Calculated properties

According to PBEsol, Cu2 Ni1 Pt1 (space group P4/mmm, tetragonal) has a bulk elastic modulus of 213 GPa.
At the PBEsol level, Cu1 P2 Y1 (space group I-4m2, tetragonal) shows a bulk elastic modulus of 110 GPa.
According to PBEsol, As1 Ga2 In4 Sb5 (space group P3m1, trigonal) has a bulk elastic modulus of 47 GPa.
At the MACE-MPA-0 (machine-learned potential) level, Ge4 Si1 Sn7 (space group P3m1, trigonal) shows a bulk elastic modulus of 47 GPa.
At the PBEsol level, Be1 S1 Te2 Zn2 (space group P6_3mc, hexagonal) shows a bulk elastic modulus of 60 GPa.
According to PBEsol, Al1 N3 Si1 Zn1 (space group P2_1, monoclinic) has a bulk elastic modulus of 204 GPa.
At the PET-OMat-S (machine-learned potential) level, B1 Mo2 Si1 (space group P6_3/mmc, hexagonal) shows a bulk elastic modulus of 221 GPa.
According to PBEsol, Br6 Cs2 Th1 (space group P-3m1, trigonal) has a bulk elastic modulus of 12 GPa.
At the LDA level, HgZn3S2Se2 (space group Pm) shows a bulk elastic modulus of 73 GPa.
According to PBEsol, Mg2 O4 Zr1 (space group C2/m, monoclinic) has a bulk elastic modulus of 137 GPa.
According to PBEsol, Hf1 Ir2 Sc2 (space group P-3m1, trigonal) has a bulk elastic modulus of 146 GPa.
According to SevenNet-0 (machine-learned potential), Ge3 Hf3 N8 (space group R-3m, rhombohedral) has a bulk elastic modulus of 226 GPa.